LDA run on P21/c HfO2 co-doped with 6.25% Gd and 6.25% Sc on the cation sublattice, charge-compensated by vacancies on 3.12% of O sites, zero pressure, one Hf28Gd2Sc2O62 SQS (remark: not checked against measurements) finished: average high-frequency dielectric constant ε_∞ = 4.87
HSE06 run on (Sc, P)-codoped t-HfO2 (P42/nmc) with dopants on 9.38% and 9.38% of cation sites, respectively, zero pressure, one Hf26Sc3P3O64 SQS (remark: not checked against measurements; the tetragonal cell is distorted, and is tetragonal only on average; the cell is held, and may deform if free) finished: average high-frequency dielectric constant ε_∞ = 4.23
r²SCAN run on P42/nmc tetragonal ZrO2, Fe on 12.5% of cation sites, compensating O vacancies on 3.12% of O sites, zero pressure, one Zr28Fe4O62 SQS (remark: not checked against measurements; the tetragonal cell is distorted, and is tetragonal only on average) finished: average high-frequency dielectric constant ε_∞ = 5.19
r²SCAN run on P21/c ZrO2 co-doped with 12.5% La and 6.25% Ce on the cation sublattice, charge-compensated by vacancies on 3.12% of O sites, zero pressure, one Zr26La4Ce2O62 SQS (remark: not checked against measurements) finished: average high-frequency dielectric constant ε_∞ = 4.86
HSE06 run on tetragonal (P42/nmc) HfO2 with Gd on 6.25% of the cation sites, Ce on 3.12% of the cation sites and compensating vacancies on 1.56% of the O sites, stress-free, one quasi-random Hf29Gd2CeO63 cell (remark: not checked against measurements; the tetragonal cell is distorted, and is tetragonal only on average; the cell is held, and may deform if free) finished: average high-frequency dielectric constant ε_∞ = 4.43
r²SCAN run on tetragonal (P42/nmc) HfO2, clamped to the polar phase's (111) plane at -1% biaxial strain, in its own lowest orientation (remark: not checked against measurements; the atoms moved further after the cell was relaxed, which leaves some stress) finished: average high-frequency dielectric constant ε_∞ = 4.70
LDA run on vacancy-compensated Pb-doped Pca2₁ ZrO2, Pb on 6.25% of cation sites and vacancies on 3.12% of O sites, zero pressure, one Zr30Pb2O62 SQS (remark: not checked against measurements) finished: average high-frequency dielectric constant ε_∞ = 5.64
r2SCAN+rVV10 run on lanthanum- and titanium-doped Pca2_1 ZrO2 with the two dopants on 12.5% and 6.25% of the cation sites respectively and 3.12% of the O sites vacant for charge compensation, zero pressure, one Zr26La4Ti2O62 SQS (remark: not checked against measurements; the polar phase is strongly distorted) finished: average high-frequency dielectric constant ε_∞ = 5.03
LDA run on Ce-substituted Hf0.25Zr0.75O2 (monoclinic, P21/c) with a Ce cation fraction of 3.12%, zero pressure, one Zr24Hf7CeO64 SQS (remark: not checked against measurements) finished: average high-frequency dielectric constant ε_∞ = 5.30
LDA run on P21/c Hf0.5Zr0.5O2 co-doped with 6.25% La and 3.12% Ti on the cation sublattice, charge-compensated by vacancies on 1.56% of O sites, zero pressure, one Zr15Hf14La2TiO63 SQS (remark: not checked against measurements) finished: average high-frequency dielectric constant ε_∞ = 5.16
LDA run on tetragonal (P42/nmc) Hf0.5Zr0.5O2 with La on 3.12% of the cation sites, Ga on 3.12% of the cation sites and compensating vacancies on 1.56% of the O sites, stress-free, one quasi-random Hf15Zr15LaGaO63 cell (remark: not checked against measurements; the cell is held, and may deform if free) finished: average high-frequency dielectric constant ε_∞ = 5.35
HSE06 run on tetragonal (P42/nmc) ZrO2 with Y on 6.25% of the cation sites and compensating vacancies on 1.56% of the O sites, with the dopants filling adjacent cation planes in turn, normal to the polar phase's b axis, stress-free, Zr30Y2O63 cell finished: average high-frequency dielectric constant ε_∞ = 4.67
LDA run on P42/nmc tetragonal Hf0.5Zr0.5O2:(La,F), La on 3.12% of cation sites, F on 1.56% of anion sites, zero pressure, one Zr16Hf15LaO63F SQS (remark: not checked against measurements) finished: average high-frequency dielectric constant ε_∞ = 5.36
r2SCAN+rVV10 run on (Y, Nb)-codoped t-ZrO2 (P42/nmc) with dopants on 6.25% and 6.25% of cation sites, respectively, zero pressure, one Zr28Y2Nb2O64 SQS (remark: not checked against measurements) finished: average high-frequency dielectric constant ε_∞ = 5.11
LDA run on vacancy-compensated Sr-doped Pca2₁ Hf0.5Zr0.5O2, Sr on 6.25% of cation sites and vacancies on 3.12% of O sites, (111) epitaxial film, +2% biaxial strain, alloy modeled by one Hf15Zr15Sr2O62 SQS (remark: not checked against measurements) finished: average high-frequency dielectric constant ε_∞ = 5.19
LDA run on gadolinium- and titanium-doped Pca2_1 HfO2 with the two dopants on 12.5% and 6.25% of the cation sites respectively and 3.12% of the O sites vacant for charge compensation, zero pressure, one Hf26Gd4Ti2O62 SQS (remark: not checked against measurements; the polar phase is strongly distorted) finished: average high-frequency dielectric constant ε_∞ = 5.16
PBEsol run on tetragonal (P42/nmc) Hf0.5Zr0.5O2 with Gd on 6.25% of the cation sites and compensating vacancies on 1.56% of the O sites, stress-free, one quasi-random Hf15Zr15Gd2O63 cell (remark: not checked against measurements; the cell is held, and may deform if free) finished: average high-frequency dielectric constant ε_∞ = 5.31
LDA run on Hf0.5Zr0.5O2 (polar orthorhombic, No. 29) doped with Ga and Ta on 6.25% and 6.25% of the cation sites respectively, zero pressure, one Hf14Zr14Ga2Ta2O64 SQS (remark: not checked against measurements) finished: average high-frequency dielectric constant ε_∞ = 5.36
r2SCAN+rVV10 run on monoclinic Hf0.5Zr0.5O2, space group P21/c, doped with aluminum (6.25% of cation sites) and containing 1.56% compensating oxygen vacancies, epitaxial constraint: polar phase (111), biaxial strain +1%, orientation of lowest energy for this phase, 1 SQS, Hf15Zr15Al2O63 (remark: not checked against measurements; the monoclinic phase is strongly distorted) finished: average high-frequency dielectric constant ε_∞ = 4.64
PBEsol run on (La, Mo)-codoped t-HfO2 (P42/nmc) with dopants on 6.25% and 3.12% of cation sites, respectively, zero pressure, one Hf29La2MoO64 SQS (remark: not checked against measurements; the tetragonal cell is distorted, and is tetragonal only on average) finished: average high-frequency dielectric constant ε_∞ = 5.27
r2SCAN+rVV10 run on tetragonal (P42/nmc) ZrO2 with Y on 12.5% of the cation sites and compensating vacancies on 3.12% of the O sites, with the dopants filling adjacent cation planes in turn, normal to the polar phase's a axis, stress-free, Zr28Y4O62 cell (remark: the tetragonal cell is distorted, and is tetragonal only on average) finished: average high-frequency dielectric constant ε_∞ = 4.92
LDA run on (Gd, Nb)-codoped t-HfO2 (P42/nmc) with dopants on 6.25% and 6.25% of cation sites, respectively, zero pressure, one Hf28Gd2Nb2O64 SQS (remark: not checked against measurements) finished: average high-frequency dielectric constant ε_∞ = 5.29
HSE06 run on polar orthorhombic (Pca21) HfO2 with Ta on 12.5% of the cation sites and N on 6.25% of the anion sites, stress-free, one quasi-random Hf28Ta4O60N4 cell (remark: not checked against measurements) finished: average high-frequency dielectric constant ε_∞ = 4.72
r²SCAN run on m-HfO2 (P21/c) with 12.5 cat.% Ce clustered on adjacent cation sites, Hf28Ce4O64 supercell, zero stress (remark: not checked against measurements) finished: average high-frequency dielectric constant ε_∞ = 4.80
LDA run on Ge-substituted HfO2 (monoclinic, P21/c) with a Ge cation fraction of 18.8%, zero pressure, one Hf26Ge6O64 SQS (remark: not checked against measurements) finished: average high-frequency dielectric constant ε_∞ = 4.92
r2SCAN+rVV10 run on monoclinic (P21/c) ZrO2 with La on 6.25% of the cation sites, Y on 6.25% of the cation sites and compensating vacancies on 3.12% of the O sites, stress-free, one quasi-random Zr28La2Y2O62 cell (remark: not checked against measurements) finished: average high-frequency dielectric constant ε_∞ = 4.77
PBEsol run on polar orthorhombic (Pca21) HfO2 with Sc on 12.5% of the cation sites and F on 6.25% of the anion sites, stress-free, one quasi-random Hf28Sc4O60F4 cell (remark: not checked against measurements) finished: average high-frequency dielectric constant ε_∞ = 4.97
LDA run on tetragonal (P42/nmc) ZrO2 with Lu on 6.25% of the cation sites and compensating vacancies on 1.56% of the O sites, clamped to the polar phase's (001) plane at 0% biaxial strain, in its own lowest orientation, one quasi-random Zr30Lu2O63 cell (remark: not checked against measurements) finished: average high-frequency dielectric constant ε_∞ = 5.47
PBEsol run on tetragonal (P42/nmc) HfO2 with Sn on 6.25% of the cation sites, clamped to the polar phase's (111) plane at +2% biaxial strain, in its own lowest orientation, one quasi-random Hf30Sn2O64 cell (remark: not checked against measurements; the tetragonal cell is distorted, and is tetragonal only on average) finished: average high-frequency dielectric constant ε_∞ = 5.08
HSE06 run on vacancy-compensated Co-doped Pca2₁ ZrO2, Co on 6.25% of cation sites and vacancies on 3.12% of O sites, zero pressure, one Zr30Co2O62 SQS (remark: not checked against measurements) finished: average high-frequency dielectric constant ε_∞ = 4.60
r²SCAN run on tetragonal P42/nmc HfO2 with Ti substituting 6.25% of the cations, epitaxial constraint: polar phase (111), biaxial strain -3%, orientation of lowest energy for this phase, 1 SQS, Hf30Ti2O64 (remark: not checked against measurements; the tetragonal cell is distorted, and is tetragonal only on average) finished: average high-frequency dielectric constant ε_∞ = 4.66
r²SCAN run on P42/nmc tetragonal Hf0.5Zr0.5O2, Ba on 6.25% of cation sites, compensating O vacancies on 3.12% of O sites, epitaxial constraint: polar phase (001), biaxial strain +2%, orientation of lowest energy for this phase, 1 SQS, Hf15Zr15Ba2O62 (remark: not checked against measurements; the tetragonal cell is distorted, and is tetragonal only on average) finished: average high-frequency dielectric constant ε_∞ = 4.74